Relaxed structures from a DFT study of the Σ11 (332)[1-10] symmetric tilt grain boundary in rock-salt HfN

They can include metastable forms and reference structures, such as a clean host or a free molecule. Learned potentials proposed many of the starting structures, and made any amorphous part.

One form of the boundary (52 Hf and 52 N atoms), relaxed in r2SCAN:
104
Lattice="3.1999 0 0 0 15.0088 0 0 0 26.2301" pbc="T T T"
Hf 0.8 5.751 0.102
N 2.4 0.988 0.327
Hf 2.4 8.546 0.539
N 0.8 3.765 0.947
Hf 0.8 11.301 0.995
Hf 2.4 13.969 1.356
N 2.4 6.449 1.492
Hf 0.8 1.798 1.749
N 0.8 9.27 1.844
N 2.4 12.029 2.432
N 0.8 14.685 2.738
Hf 2.4 4.427 2.805
N 2.4 2.323 2.995
Hf 0.8 7.126 2.994
Hf 2.4 9.957 3.409
Hf 0.8 12.723 3.976
Hf 2.4 0.475 4.098
N 2.4 6.142 4.346
N 0.8 8.811 4.416
N 0.8 1.307 5.265
N 2.4 13.647 5.335
Hf 2.4 7.979 5.583
Hf 0.8 5.219 5.705
Hf 2.4 2.452 6.271
N 2.4 9.828 6.685
Hf 0.8 14.631 6.687
N 0.8 7.181 6.943
Hf 2.4 11.931 6.876
N 2.4 4.524 7.248
N 0.8 1.766 7.836
Hf 0.8 9.303 7.931
N 2.4 13.954 8.189
Hf 2.4 6.465 8.325
Hf 0.8 3.796 8.685
N 0.8 11.269 8.734
Hf 2.4 1.042 9.141
N 2.4 8.492 9.353
Hf 0.8 13.255 9.579
N 0.8 5.804 9.76
N 2.4 3.073 10.141
Hf 2.4 10.582 10.273
N 0.8 0.348 10.574
Hf 0.8 7.838 10.781
N 2.4 12.656 11.07
Hf 2.4 5.096 11.189
Hf 0.8 2.409 11.607
N 0.8 9.857 11.725
Hf 2.4 14.676 12.014
N 2.4 7.157 12.221
Hf 0.8 11.931 12.523
N 0.8 4.431 12.655
N 2.4 1.7 13.035
Hf 2.4 9.258 13.217
N 0.8 14.021 13.442
Hf 0.8 6.463 13.654
Hf 2.4 3.708 14.11
N 2.4 11.244 14.062
Hf 0.8 1.04 14.471
N 0.8 8.56 14.607
Hf 2.4 13.21 14.864
N 2.4 5.739 14.959
N 0.8 2.98 15.547
N 2.4 0.323 15.853
Hf 0.8 10.582 15.92
Hf 2.4 7.882 16.109
N 0.8 12.685 16.11
Hf 0.8 5.052 16.524
Hf 2.4 2.286 17.091
Hf 0.8 14.534 17.213
N 2.4 6.198 17.531
N 0.8 8.867 17.461
N 0.8 1.362 18.45
N 2.4 13.702 18.38
Hf 0.8 7.029 18.698
Hf 2.4 9.79 18.82
Hf 0.8 12.557 19.386
Hf 2.4 0.378 19.802
N 0.8 5.181 19.8
Hf 0.8 3.078 19.991
N 2.4 7.828 20.058
N 0.8 10.484 20.363
Hf 2.4 5.706 21.046
N 2.4 13.243 20.952
N 0.8 1.055 21.304
Hf 0.8 8.544 21.44
N 2.4 3.739 21.849
Hf 2.4 11.213 21.8
Hf 0.8 13.967 22.256
N 0.8 6.516 22.468
Hf 2.4 1.753 22.694
N 2.4 9.205 22.875
N 0.8 11.936 23.256
Hf 0.8 4.427 23.388
N 2.4 14.661 23.689
Hf 2.4 7.171 23.896
N 0.8 2.353 24.186
Hf 0.8 9.913 24.304
Hf 2.4 12.6 24.722
N 2.4 5.152 24.84
Hf 0.8 0.333 25.129
N 0.8 7.852 25.337
Hf 2.4 3.077 25.638
N 2.4 10.577 25.77
N 0.8 13.308 26.15

One form of the boundary (50 Hf and 50 N atoms), relaxed in r2SCAN:
100
Lattice="3.1999 0 0 0 15.0088 0 0 0 25.02" pbc="T T T"
N 0.8 14.026 0.161
Hf 2.4 9.252 0.389
N 2.4 1.819 0.673
N 0.8 4.47 1.01
Hf 0.8 11.937 1.005
N 2.4 7.117 1.223
Hf 2.4 14.781 1.61
N 0.8 9.969 1.916
Hf 0.8 2.476 2.172
Hf 2.4 5.211 2.423
N 2.4 12.613 2.449
Hf 0.8 7.881 2.506
N 0.8 0.417 3.052
N 2.4 3.27 3.607
N 0.8 6.02 3.697
Hf 2.4 10.221 3.722
Hf 0.8 13.235 3.91
Hf 2.4 1.158 4.639
N 0.8 11.252 4.802
Hf 2.4 7.161 4.916
Hf 0.8 4.242 5.044
N 2.4 13.786 5.239
N 2.4 9.214 5.892
N 0.8 6.504 6.347
Hf 2.4 11.463 6.46
N 2.4 3.795 6.659
Hf 0.8 14.394 6.65
N 2.4 1.033 6.899
Hf 0.8 8.636 7.173
Hf 0.8 2.507 7.59
Hf 2.4 5.716 7.633
N 2.4 13.288 7.885
N 0.8 10.66 8.079
N 2.4 7.834 8.602
Hf 2.4 0.249 8.999
N 0.8 5.123 9.095
Hf 0.8 12.581 9.209
N 2.4 2.38 9.56
Hf 2.4 9.899 9.583
Hf 0.8 7.213 10.047
N 0.8 14.524 10.355
Hf 2.4 4.322 10.476
N 2.4 11.917 10.651
N 0.8 9.25 11.011
Hf 0.8 1.641 11.116
N 2.4 6.4 11.414
Hf 2.4 13.935 11.751
N 0.8 3.707 11.994
Hf 0.8 11.212 12.07
Hf 2.4 8.489 12.373
N 2.4 0.983 12.671
Hf 0.8 5.756 12.899
N 0.8 13.189 13.183
Hf 2.4 3.072 13.515
N 2.4 10.539 13.52
N 0.8 7.892 13.733
Hf 0.8 0.228 14.12
N 2.4 5.039 14.425
Hf 2.4 12.533 14.682
Hf 0.8 9.797 14.933
N 0.8 2.396 14.959
Hf 2.4 7.127 15.016
N 2.4 14.592 15.562
N 0.8 11.739 16.117
Hf 0.8 4.788 16.232
N 2.4 8.988 16.207
Hf 2.4 1.774 16.42
Hf 0.8 13.851 17.149
N 2.4 3.757 17.312
Hf 0.8 7.847 17.426
Hf 2.4 10.767 17.554
N 0.8 1.222 17.749
N 0.8 5.795 18.402
N 2.4 8.504 18.857
Hf 0.8 3.546 18.97
Hf 2.4 0.615 19.16
N 0.8 11.214 19.169
N 0.8 13.976 19.409
Hf 2.4 6.372 19.683
Hf 0.8 9.293 20.143
Hf 2.4 12.502 20.1
N 0.8 1.721 20.395
N 2.4 4.349 20.589
N 0.8 7.175 21.112
Hf 0.8 14.759 21.509
N 2.4 9.886 21.605
Hf 2.4 2.428 21.719
Hf 0.8 5.11 22.093
N 0.8 12.629 22.07
Hf 2.4 7.796 22.557
N 2.4 0.484 22.865
Hf 0.8 10.686 22.986
N 0.8 3.092 23.161
N 2.4 5.758 23.521
Hf 2.4 13.368 23.626
N 0.8 8.609 23.924
Hf 0.8 1.074 24.261
N 2.4 11.302 24.504
Hf 2.4 3.797 24.579
Hf 0.8 6.519 24.883

One form of the boundary (50 Hf and 50 N atoms), relaxed in r2SCAN:
100
Lattice="3.1999 0 0 0 15.0088 0 0 0 25.1498" pbc="T T T"
N 2.4 2.423 0.006
Hf 2.4 9.928 0.03
N 0.8 5.079 0.5
Hf 0.8 12.685 0.465
Hf 2.4 0.325 0.592
N 2.4 7.853 0.981
N 0.8 10.712 1.533
Hf 0.8 2.724 1.798
N 2.4 13.406 1.806
Hf 2.4 5.762 1.929
Hf 0.8 8.649 2.414
N 2.4 3.819 2.912
Hf 0.8 14.614 2.998
Hf 2.4 11.422 3.096
N 0.8 6.565 3.213
N 2.4 9.223 3.717
N 0.8 1.718 3.95
N 2.4 14.069 4.455
Hf 0.8 3.917 4.572
Hf 2.4 7.109 4.67
N 0.8 11.323 4.755
Hf 2.4 1.145 5.254
Hf 0.8 13.266 5.739
N 0.8 5.902 5.862
Hf 2.4 10.229 5.869
N 2.4 3.208 6.135
N 0.8 0.348 6.686
Hf 0.8 7.829 7.075
Hf 2.4 5.18 7.202
N 2.4 12.584 7.167
Hf 0.8 2.423 7.637
N 0.8 9.928 7.661
Hf 2.4 14.747 8.145
N 2.4 7.084 8.39
Hf 0.8 11.892 8.592
N 0.8 4.451 8.67
N 2.4 1.782 9.092
Hf 2.4 9.208 9.206
N 0.8 13.945 9.531
Hf 0.8 6.48 9.768
Hf 2.4 3.752 10.121
N 2.4 11.257 10.121
Hf 0.8 1.024 10.475
N 0.8 8.569 10.712
Hf 2.4 13.305 11.036
N 2.4 5.722 11.15
N 0.8 3.053 11.572
Hf 0.8 10.621 11.651
N 2.4 0.421 11.852
Hf 2.4 7.767 12.098
Hf 0.8 5.081 12.605
N 0.8 12.586 12.581
Hf 2.4 2.324 13.04
N 2.4 9.929 13.075
Hf 0.8 14.684 13.167
N 0.8 7.156 13.556
N 2.4 4.297 14.108
N 0.8 1.603 14.381
Hf 2.4 12.285 14.373
Hf 0.8 9.247 14.504
Hf 2.4 6.36 14.989
N 0.8 11.19 15.487
Hf 2.4 0.395 15.572
Hf 0.8 3.587 15.671
N 2.4 8.444 15.787
N 0.8 5.786 16.292
N 2.4 13.29 16.525
N 0.8 0.94 17.03
Hf 2.4 11.091 17.146
Hf 0.8 7.9 17.245
N 2.4 3.686 17.33
Hf 0.8 13.864 17.828
Hf 2.4 1.743 18.314
Hf 0.8 4.78 18.444
N 2.4 9.107 18.437
N 0.8 11.801 18.71
N 2.4 14.661 19.261
N 0.8 2.425 19.742
Hf 2.4 7.179 19.65
Hf 0.8 9.829 19.777
N 2.4 5.081 20.236
Hf 2.4 12.586 20.212
Hf 0.8 0.262 20.719
N 0.8 7.925 20.965
Hf 2.4 3.116 21.167
N 2.4 10.557 21.245
N 0.8 13.227 21.667
Hf 0.8 5.801 21.781
N 2.4 1.064 22.106
Hf 2.4 8.529 22.343
N 0.8 3.752 22.696
Hf 0.8 11.257 22.696
Hf 2.4 13.984 23.049
N 2.4 6.44 23.286
Hf 0.8 1.704 23.611
N 0.8 9.286 23.725
N 2.4 11.956 24.147
Hf 2.4 4.388 24.226
N 0.8 14.588 24.427
Hf 0.8 7.242 24.673

One form of the boundary (50 Hf and 50 N atoms), relaxed in r2SCAN:
100
Lattice="3.1999 0 0 0 15.0088 0 0 0 25.2629" pbc="T T T"
N 0.8 2.284 0.055
Hf 2.4 12.495 0.435
N 2.4 4.958 0.524
N 0.8 7.72 0.926
Hf 0.8 0.217 0.961
N 2.4 10.492 1.445
Hf 2.4 2.924 1.535
Hf 0.8 5.689 1.938
N 0.8 13.105 1.884
Hf 2.4 8.46 2.352
N 2.4 0.922 2.472
N 0.8 3.631 2.981
Hf 0.8 11.083 3.001
Hf 2.4 13.888 3.21
N 2.4 6.426 3.273
N 0.8 9.108 3.669
Hf 0.8 1.562 4.085
Hf 2.4 4.425 4.569
N 2.4 11.653 4.58
Hf 0.8 7.18 4.681
N 0.8 14.399 4.65
N 2.4 2.334 5.194
N 2.4 6.207 5.948
Hf 2.4 13.596 6.005
Hf 0.8 10.631 6.057
N 2.4 0.345 7.137
Hf 2.4 8.058 7.092
Hf 2.4 2.509 7.316
Hf 0.8 5.34 7.259
N 0.8 12.722 7.29
N 2.4 10.132 7.748
N 0.8 7.279 8.41
Hf 0.8 14.874 8.396
N 2.4 4.569 8.708
Hf 2.4 12.054 8.715
N 0.8 1.856 9.191
Hf 0.8 9.409 9.257
Hf 2.4 6.619 9.773
N 2.4 14.076 9.802
Hf 0.8 3.822 10.085
N 0.8 11.424 10.232
Hf 2.4 1.162 10.708
N 2.4 8.676 10.708
N 0.8 5.897 11.164
Hf 0.8 13.431 11.24
N 2.4 3.226 11.6
Hf 2.4 10.7 11.687
N 0.8 0.466 12.144
Hf 0.8 7.998 12.143
Hf 2.4 5.234 12.603
N 2.4 12.724 12.686
Hf 0.8 2.514 13.066
N 0.8 10.051 13.155
N 2.4 7.289 13.557
Hf 2.4 14.792 13.592
N 0.8 4.517 14.077
Hf 0.8 12.084 14.167
N 2.4 1.903 14.515
Hf 2.4 9.32 14.569
Hf 0.8 6.549 14.984
N 0.8 14.086 15.104
Hf 2.4 3.926 15.633
N 2.4 11.378 15.612
Hf 0.8 1.121 15.841
N 0.8 8.583 15.905
N 2.4 5.901 16.301
Hf 2.4 13.447 16.716
N 0.8 3.356 17.212
Hf 0.8 10.583 17.2
N 2.4 0.61 17.282
Hf 2.4 7.829 17.312
N 0.8 12.675 17.826
Hf 0.8 1.413 18.636
N 0.8 8.802 18.58
Hf 2.4 4.377 18.688
Hf 0.8 6.951 19.724
N 0.8 14.664 19.769
N 2.4 2.287 19.922
Hf 2.4 9.668 19.891
Hf 0.8 12.5 19.947
N 0.8 4.876 20.379
Hf 2.4 0.134 21.027
N 2.4 7.73 21.041
Hf 0.8 2.954 21.346
N 0.8 10.44 21.339
N 2.4 13.153 21.822
Hf 2.4 5.6 21.889
N 0.8 0.933 22.433
Hf 0.8 8.39 22.405
Hf 2.4 11.186 22.717
N 2.4 3.585 22.863
N 0.8 6.332 23.339
Hf 0.8 13.847 23.339
N 2.4 9.112 23.795
Hf 2.4 1.578 23.872
N 0.8 11.783 24.232
Hf 0.8 4.309 24.319
Hf 2.4 7.011 24.775
N 2.4 14.543 24.775
Hf 0.8 9.775 25.234

The cleaved cell (52 Hf and 52 N atoms, net moment 1.1 μB), relaxed in r2SCAN:
104
Lattice="3.1999 0 0 0 15.0088 0 0 0 39.2301" pbc="T T F"
N 0.801 14.49 6.496
Hf 2.401 0.419 7.392
Hf 0.801 12.872 7.699
N 0.801 8.812 7.753
Hf 2.401 10.214 7.769
N 2.401 5.73 8.163
N 0.801 1.47 8.605
Hf 2.401 7.677 8.765
N 2.401 13.878 8.859
Hf 0.801 5.113 9.238
Hf 2.401 2.414 9.794
N 2.401 9.789 9.91
Hf 0.801 14.774 10.183
N 0.801 7.1 10.312
Hf 2.401 12.015 10.422
N 2.401 4.458 10.863
Hf 0.801 9.289 11.207
N 0.801 1.775 11.329
N 2.401 14.011 11.681
Hf 2.401 6.473 11.77
N 0.801 11.27 12.073
Hf 0.801 3.764 12.229
Hf 2.401 1.022 12.654
N 2.401 8.515 12.673
Hf 0.801 13.258 13.036
N 0.801 5.808 13.22
Hf 2.401 10.565 13.619
N 2.401 3.076 13.657
N 0.801 0.329 14.057
Hf 0.801 7.874 14.162
N 2.401 12.638 14.509
Hf 2.401 5.121 14.659
Hf 0.801 2.398 15.106
N 0.801 9.893 15.111
Hf 2.401 14.679 15.487
N 2.401 7.176 15.633
Hf 0.801 11.935 15.953
N 0.801 4.441 16.113
N 2.401 1.7 16.522
Hf 2.401 9.257 16.613
N 0.801 14.009 16.902
Hf 0.801 6.482 17.088
N 2.401 11.248 17.486
Hf 2.401 3.713 17.585
Hf 0.801 1.036 17.945
N 0.801 8.58 18.014
Hf 2.401 13.21 18.323
N 2.401 5.758 18.39
N 0.801 2.981 19.015
N 2.401 0.324 19.322
Hf 0.801 10.585 19.331
Hf 2.401 7.895 19.524
N 0.801 12.687 19.561
Hf 0.801 5.067 19.97
Hf 2.401 2.293 20.553
Hf 0.801 14.538 20.676
N 0.801 8.888 20.876
N 2.401 6.222 20.953
N 2.401 13.709 21.85
N 0.801 1.364 21.929
Hf 0.801 7.058 22.113
Hf 2.401 9.814 22.247
Hf 0.801 12.567 22.862
N 0.801 5.179 23.186
Hf 2.401 0.383 23.272
Hf 0.801 3.086 23.474
N 2.401 7.849 23.469
N 0.801 10.505 23.813
Hf 2.401 5.714 24.431
N 2.401 13.269 24.427
N 0.801 1.04 24.784
Hf 0.801 8.561 24.849
N 2.401 3.722 25.247
Hf 2.401 11.232 25.253
Hf 0.801 13.974 25.741
N 0.801 6.514 25.848
Hf 2.401 1.738 26.17
N 2.401 9.216 26.295
Hf 0.801 4.417 26.749
N 0.801 11.935 26.737
N 2.401 14.669 27.204
Hf 2.401 7.156 27.257
N 0.801 2.371 27.662
Hf 0.801 9.902 27.727
N 2.401 5.105 28.19
Hf 2.401 12.608 28.211
Hf 0.801 0.371 28.662
N 0.801 7.86 28.66
Hf 2.401 3.062 29.124
N 2.401 10.602 29.209
N 0.801 13.332 29.628
Hf 0.801 5.833 29.654
N 2.401 1.06 30.074
Hf 2.401 8.531 30.117
N 0.801 3.739 30.573
Hf 0.801 11.161 30.924
N 2.401 6.517 31.068
Hf 2.401 13.92 31.057
N 0.801 9.093 31.447
Hf 0.801 1.739 31.722
N 2.401 12.058 31.824
Hf 2.401 4.419 32.074
Hf 0.801 7.206 32.416
N 2.401 2.507 32.735

The cleaved cell (52 Hf and 52 N atoms, net moment 3.4 μB), relaxed in r2SCAN:
104
Lattice="3.1999 0 0 0 15.0088 0 0 0 39.2301" pbc="T T F"
Hf 2.401 0 5.942
N 0.801 1.185 6.743
N 2.401 13.604 7.339
Hf 0.801 5.247 7.648
Hf 2.401 2.367 7.903
N 2.401 10.055 8.206
Hf 0.801 14.654 8.497
N 0.801 7.09 8.64
Hf 2.401 12.013 8.81
N 2.401 4.484 8.959
Hf 0.801 9.204 9.131
N 0.801 1.779 9.494
Hf 2.401 6.515 9.974
N 2.401 14.028 10.026
Hf 0.801 3.814 10.368
N 0.801 11.249 10.412
Hf 2.401 1.06 10.837
N 2.401 8.56 10.878
N 0.801 5.818 11.428
Hf 0.801 13.308 11.357
N 2.401 3.087 11.849
Hf 2.401 10.563 11.81
N 0.801 0.384 12.288
Hf 0.801 7.844 12.367
N 2.401 12.605 12.761
Hf 2.401 5.133 12.867
Hf 0.801 2.414 13.313
N 0.801 9.882 13.306
Hf 2.401 14.668 13.726
N 2.401 7.197 13.844
Hf 0.801 11.943 14.208
N 0.801 4.444 14.313
N 2.401 1.717 14.721
Hf 2.401 9.261 14.832
N 0.801 14.028 15.145
Hf 0.801 6.49 15.282
N 2.401 11.239 15.729
Hf 2.401 3.737 15.782
Hf 0.801 1.053 16.154
N 0.801 8.575 16.235
Hf 2.401 13.216 16.547
N 2.401 5.778 16.604
N 0.801 2.996 17.216
N 2.401 0.341 17.535
Hf 0.801 10.593 17.553
Hf 2.401 7.895 17.745
N 0.801 12.69 17.793
Hf 0.801 5.068 18.178
Hf 2.401 2.307 18.773
Hf 0.801 14.555 18.891
N 0.801 8.883 19.097
N 2.401 6.215 19.177
N 0.801 1.378 20.133
N 2.401 13.72 20.053
Hf 0.801 7.05 20.339
Hf 2.401 9.811 20.457
Hf 0.801 12.572 21.052
N 0.801 5.186 21.438
Hf 2.401 0.391 21.485
Hf 0.801 3.088 21.677
N 2.401 7.846 21.695
N 0.801 10.5 22.014
N 2.401 13.283 22.626
Hf 2.401 5.711 22.683
N 0.801 1.071 22.995
Hf 0.801 8.558 23.077
Hf 2.401 11.241 23.449
N 2.401 3.735 23.501
Hf 0.801 13.995 23.948
N 0.801 6.524 24.085
Hf 2.401 1.757 24.398
N 2.401 9.222 24.509
N 0.801 11.948 24.917
Hf 0.801 4.439 25.022
N 2.401 14.701 25.386
Hf 2.401 7.164 25.504
N 0.801 2.378 25.925
Hf 0.801 9.919 25.917
Hf 2.401 12.638 26.363
N 2.401 5.1 26.469
Hf 0.801 0.34 26.863
N 0.801 7.888 26.942
Hf 2.401 3.059 27.421
N 2.401 10.591 27.381
N 0.801 13.322 27.802
Hf 0.801 5.803 27.873
N 2.401 1.056 28.352
Hf 2.401 8.564 28.394
N 0.801 3.745 28.818
Hf 0.801 11.319 28.862
N 2.401 6.523 29.204
Hf 2.401 14.02 29.256
N 0.801 9.283 29.736
Hf 0.801 1.7 30.1
N 2.401 11.988 30.271
Hf 2.401 4.509 30.42
N 0.801 14.594 30.591
Hf 0.801 7.149 30.733
N 2.401 2.551 31.024
Hf 2.401 9.871 31.327
Hf 0.801 12.752 31.582
N 2.401 6.099 31.891
N 0.801 8.689 32.487
Hf 2.401 7.504 33.289
